DFT results

1. PbSn3O8 (P2/m), face: (1 0 0): DFT-r2SCAN weighted surface energy of the Wulff shape 1.35 J m-2, proportion of the equilibrium particle surface occupied by the dominant facet type 16 %, particle flatness (Wulff model) 1.08, particle elongation (Gibbs–Wulff construction) 1.25, ECS sphericity 0.94, ΔE$_f$ (5 nm particle) -1.496 eV/atom
2. Fm-3m ZrN(100) on Fm-3m LaSb(100): r2SCAN+rVV10 work of separation W$_{sep}$ 1.33 J m-2, minimum distance across the interface d$_{min}$ 2.83 Å, contact potential difference -1.70 eV
3. Cmcm CrB(010) on Pm-3m RuAl(100), fit 2: r2SCAN+rVV10 work of separation W$_{sep}$ 7.60 J m-2, minimum distance across the interface d$_{min}$ 2.23 Å, contact potential difference -0.190 eV
4. cubic BaF$_2$(111) with a tetragonal IrO$_2$(110) overlayer, lattice match 2: r2SCAN+rVV10 with HSE06 band edges (remark: this method failed a lab check: a barrier's change between two metals on one substrate) n-type barrier height 4.61 eV, p-type barrier height 4.23 eV
5. Pmmn Cu3Al(100) on R-3m B(10-11), fit 2: r2SCAN+rVV10 minimum distance across the interface d$_{min}$ 2.09 Å
6. monoclinic HfTa$_5$Ni$_6$Al$_6$ intermetallic (#8): DFT-r2SCAN (remark: the magnetic order is undecided) highest magnetic moment on any atom 0.41 μ_B, volume magnetization μ$_{0M}$ 0.00 T, modulus of the electron spin polarization P(E$_F$) 0.00 %, magnetic energy difference ΔE = E$_{other}$ − E$_{FM}$ (lowest-energy other order) -1 meV per magnetic atom
7. film of monoclinic MoTe$_2$(001) on cubic CdSe(110), lattice match 2: r2SCAN+rVV10 minimum distance across the interface d$_{min}$ 3.49 Å, dipole-induced potential shift at the interface -0.298 eV
8. film of tetragonal CoPt(001) on cubic Po(100): r2SCAN+rVV10 work of separation W$_{sep}$ 2.06 J m-2, minimum distance across the interface d$_{min}$ 2.59 Å, contact potential difference 0.0238 eV
9. P-3m1 Ag2F(10-10) on P4/nmm LaCuOS(101): r2SCAN+rVV10 (remark: this method failed a lab check: work of separation) work of separation W$_{sep}$ 1.42 J m-2
10. orthorhombic titanium tungsten boride (Ti$_2$WB$_2$) (#65): DFT-r2SCAN bulk elastic modulus 235 GPa
11. cubic Y$_2$Ti$_2$O$_7$(100) with a cubic Cu(100) overlayer: r2SCAN+rVV10 with HSE06 band edges (remark: this method failed a lab check: a barrier's change between two metals on one substrate) n-type barrier height 1.36 eV, p-type barrier height 3.15 eV
12. Sr2BeSi2O7 (C2/c): PBE0 E$_g$^PBE0 7.16 eV
13. Au(001) in contact with rhombohedral oxyfluoride-structured YOF(0001): r2SCAN+rVV10 interfacial separation 2.68 Å
14. Mo(110) in contact with TiO2-terminated cubic perovskite-structured BaTiO$_3$(001): r2SCAN+rVV10 with HSE06 band edges n-type barrier height 0.0745 eV
15. In0.5Al0.1875Ga0.3125As/In0.5625Al0.4375P on InP(001): HSE06 + SOC band offset CBM(second layer) − CBM(first layer) 0.496 eV, band offset VBM(first layer) − VBM(second layer) 0.412 eV, calculated E$_g$(first layer) 0.931 eV, calculated E$_g$(second layer) 1.84 eV
16. hexagonal AlN(0001)B/hexagonal MoS$_2$(0001) heterointerface, lattice match 2: r2SCAN+rVV10 with HSE06 band edges band offset VBM(film) − VBM(substrate) -0.926 eV, band offset CBM(film) − CBM(substrate) 3.27 eV
17. orthorhombic YF$_3$(010)/tetragonal HfSiO$_4$(101) heterointerface: r2SCAN+rVV10 with HSE06 band edges band offset VBM(film) − VBM(substrate) -3.31 eV, band offset CBM(film) − CBM(substrate) -0.290 eV
18. D022 VAl3 (I4/mmm): DFT-r2SCAN −ΔE for reaction with Mg(s) 0.00 eV per Mg atom, weight gain in the first step of magnesium uptake 0.0 %
19. orthorhombic ScAlO$_3$(100)/rhombohedral SbI$_3$(10$\bar{1}$1) heterointerface: r2SCAN+rVV10 with HSE06 band edges band offset VBM(film) − VBM(substrate) -2.19 eV, band offset CBM(film) − CBM(substrate) 2.16 eV
20. film of cubic RuAl(100) on cubic CdS(100), lattice match 2: r2SCAN+rVV10 (remark: this method failed a lab check: work of separation) work of separation W$_{sep}$ 3.24 J m-2
21. film of cubic CaF$_2$(111) on orthorhombic DyCl$_3$(021): r2SCAN+rVV10 work of separation W$_{sep}$ 0.407 J m-2, minimum distance across the interface d$_{min}$ 2.26 Å, dipole-induced potential shift at the interface -1.48 eV
22. CoSi$_2$ contact on InP(110): DFT-r2SCAN interfacial energy σ 1.53 J m-2
23. rhombohedral Sb$_2$O$_3$ (#167): G0W0 with spin-orbit coupling calculated band gap 4.3 eV [experiment: Sb2O3 (senarmontite, Fd-3m): band gap 4.2 eV]
24. Nb(110) in contact with Sn-terminated 211 MAX-structured Zr$_2$SnC(0001): r2SCAN+rVV10 work of separation W$_{sep}$ 3.32 J m-2, adhesion work (no more than twice the surface energy of the metal) 3.32 J m-2, contact angle θ 70.2 degrees, interfacial separation 2.38 Å
25. cubic KCl(100)/rhombohedral GeTe(11$\bar{2}$0) heterointerface, lattice match 2: r2SCAN+rVV10 with HSE06 band edges band offset VBM(film) − VBM(substrate) -2.71 eV, band offset CBM(film) − CBM(substrate) 3.18 eV
26. film of cubic SrS(100) on tetragonal ScPO$_4$(110): r2SCAN+rVV10 work of separation W$_{sep}$ 0.416 J m-2, minimum distance across the interface d$_{min}$ 2.49 Å, dipole-induced potential shift at the interface -0.651 eV
27. film of cubic Li(110) on cubic VIr$_3$(100), lattice match 4: r2SCAN+rVV10 work of separation W$_{sep}$ 3.38 J m-2, minimum distance across the interface d$_{min}$ 2.58 Å, contact potential difference -1.96 eV
28. P21/c La2Si2O7(100) on P63/m LaBr3(11-20): r2SCAN+rVV10 with HSE06 band edges band offset VBM(film) − VBM(substrate) 0.379 eV, band offset CBM(film) − CBM(substrate) 2.92 eV
29. film of rhombohedral PtCoO$_2$(0001) on trigonal Ta$_2$C(0001), lattice match 4: r2SCAN+rVV10 work of separation W$_{sep}$ 7.68 J m-2, minimum distance across the interface d$_{min}$ 2.43 Å, contact potential difference 0.513 eV
30. trigonal PtS$_2$(0001) with an orthorhombic Cu$_3$Al(100) overlayer: r2SCAN+rVV10 with HSE06 band edges (remark: this method failed a lab check: a barrier's change between two metals on one substrate) n-type barrier height 0.555 eV, p-type barrier height 0.645 eV
31. GaSb$_{0.9375}$As$_{0.0625}$/AlAs heterojunction, pseudomorphic on In$_{0.9625}$Ga$_{0.0375}$P(110): HSE06 + SOC band offset CBM(second layer) − CBM(first layer) 0.0729 eV, band offset VBM(first layer) − VBM(second layer) 1.35 eV, calculated E$_g$(first layer) 0.392 eV, calculated E$_g$(second layer) 1.82 eV
32. Fd-3m YNi2(100) on P63mc AlN(10-10): r2SCAN+rVV10 minimum distance across the interface d$_{min}$ 2.25 Å, dipole-induced potential shift at the interface -0.631 eV